With PET-OMAD-S (machine-learned potential), we obtain for ZrBi (P4/nmm) a K0 of 86 GPa.

Calculations on Tl₂ZnSiTe₄ (I-42m) with DFT-PBEsol yield a K0 of 29 GPa.

With MACE-MPA-0 (machine-learned potential), we obtain for Y₃Ir₂NiAl₃ (P-62m) a K0 of 93 GPa.

Calculations on In5P2As2Sb (Cm) with DFT-PBEsol yield a K0 of 56 GPa.

Calculations on K₃H₂Cl (P-3m1) with DFT-PBEsol yield a K0 of 15 GPa.

Calculations on MgNi₂AuN (P4/mmm) with DFT-PBEsol yield a K0 of 171 GPa.

Calculations on ZrPd₂Zn₂ (P4/mbm) with MACE-MPA-0 (machine-learned potential) yield a K0 of 130 GPa.

With PET-OMat-S+D3(BJ) (machine-learned potential), we obtain for Ga₅AlP₅Sb (Pmm2) a K0 of 75 GPa.

With PET-OMat-S (machine-learned potential), we obtain for IrCo₅Al₆ (Cmmm) a K0 of 182 GPa.

With DFT-PBEsol, we obtain for ScPbIO₆ (P312) a K0 of 93 GPa.

Calculations on HfGe₆C₇ (Imm2) with PET-OMAD-S (machine-learned potential) yield a K0 of 169 GPa.

Calculations on Cr2HfZrN4 (R3m) with MACE-MPA-0 (machine-learned potential) yield a K0 of 225 GPa.

Calculations on Ti5CuAl4 (P4/mmm) with EAM (force field) yield a K0 of 76 GPa.

Calculations on Cd₄Hg₄TeS₇ (P1) with PET-OMat-S (machine-learned potential) yield a K0 of 48 GPa.

With DFT-PBEsol, we obtain for Co₂Pt₃Ni (P4/mmm) a K0 of 254 GPa.

With DFT-PBEsol, we obtain for VMo (Pm-3m) a K0 of 244 GPa.

With DFT-PBEsol, we obtain for AlGaSiO₅ (Cmc2₁) a K0 of 218 GPa.

Calculations on AgZnGaS3 (Cm) with SevenNet-0 (machine-learned potential) yield a K0 of 60 GPa.

With PET-OMAD-S (machine-learned potential), we obtain for Ti₂GaGe₃ (Amm2) a K0 of 113 GPa.

Calculations on Cd₃ZnTeSe₃ (Cm) with PET-OMat-S (machine-learned potential) yield a K0 of 44 GPa.

Calculations on In₃Al₂As₄Sb (Imm2) with PET-OMAD-S (machine-learned potential) yield a K0 of 54 GPa.

With SevenNet-l3i5 (machine-learned potential), we obtain for HfZr₅C₄N₂ (C2/m) a K0 of 230 GPa.

Calculations on LaSc₂AlO₆ (R3) with SevenNet-l3i5+D3(BJ) (machine-learned potential) yield a K0 of 166 GPa.

Calculations on EuMgAl₃ (F222) with PET-OMat-S (machine-learned potential) yield a K0 of 51 GPa.

Calculations on Cd4Zn4S3Se5 (P3m1) with DFT-PBEsol yield a K0 of 60 GPa.

With PET-OMAD-S (machine-learned potential), we obtain for Ca₄RhAg₃ (R-3m) a K0 of 48 GPa.

With PET-OMAD-S (machine-learned potential), we obtain for InSbTe₄ (C2/m) a K0 of 50 GPa.

With SevenNet-l3i5 (machine-learned potential), we obtain for MnFe₅Ni₄ (P4mm) a K0 of 182 GPa.

With PET-OMat-S (machine-learned potential), we obtain for LaHfAs2 (R-3m) a K0 of 93 GPa.

With SevenNet-l3i5 (machine-learned potential), we obtain for Mo₅Cr₄ (I4/mmm) a K0 of 235 GPa.

With DFT-r2SCAN, we obtain for V3MoB4 (Pm) a K0 of 297 GPa.

Calculations on AuSnAs (C2) with optB88-vdW yield a K0 of 47 GPa.